Simulation summary

| Crystal | Case | Functional | Remark | ΔE_form with Al(s) and CH4(g) as reference states [eV] |
|---|---|---|---|---|
| AlH(CH3) on Al/Rh-terminated RhAl(110) at an initial Al adatom coverage of 15.8 × 10¹⁴ cm⁻² | lateral cell area: 1.01 nm² | optB88-vdW//rev-vdW-DF2 | the same calculation in rev-vdW-DF2 missed its lab check on clean surfaces; the surface itself rearranges; an adsorbed state may be short-lived | -0.11 |